DFT results

crystal; space group; system; method; remark; result
tetragonal LaIr2SnGe; P4/nmm; Al_Ge defect, 1 in 8; PBEsol; -; DOS near E_F (about ±0.4 eV) 0.599 states/eV per atom
trigonal Sc2TiB6; P-31m; Zr_Sc defect, 1 in 12; PBEsol; -; substitution energy E_sub -0.53 eV
orthorhombic CaCr2B6; Immm; -; r2SCAN; -; heat of formation -0.43 eV per atom
triclinic Y7RuO12; P1; close pair; r2SCAN-L; -; "cell spin magnetic moment 2 μ_B; maximum site-projected spin moment 0.813 μ_B"
Pd7Ag5; Pmm2; Li substituting for Pd (site 1 of 5), 1 in 21; r2SCAN+SOC; -; DOS near E_F (about ±0.4 eV) 0.666 states/eV per atom
rhombohedral HfNi4Al3; R-3m; Ga_Al defect (8-fold site), 1 in 12; HSE12s; -; DOS near E_F (about ±0.4 eV) 0.384 states/eV per atom
Ca2RuNiGe2; P-4m2; Ir substituting for Ru, 1 in 4; r2SCAN+rVV10; -; DOS near E_F (about ±0.4 eV) 0.595 states/eV per atom
Hf2ZrIr9; P4/mmm; Ta substituting for Hf, 1 in 4; r2SCAN+D3(BJ)+SOC; -; substitution energy E_sub 0.26 eV
orthorhombic Sc2Co2Si (100); Immm; 3.8 Å film; LDA; -; DOS near E_F (about ±0.2 eV) 0.840 states/eV per atom
monoclinic Cr2ZrS4 (001); C2/m; 5.4 Å film; HSE06; -; "DOS near E_F (about ±0.2 eV) 0.229 states/eV per atom; DOS spin polarization near E_F -57.16 %; maximum site-projected spin moment 3.111 μ_B"
hexagonal MgCuSb (10-10); P6_3mc; 3.7 Å film; PET-OMat-S (machine-learned potential); -; surface energy γ 0.69 J m⁻²
tetragonal MnS; I-4m2; Cl_S defect, 1 in 16; LDA; doubtful; "cell spin magnetic moment 0.001 μ_B; maximum site-projected spin moment 4.290 μ_B"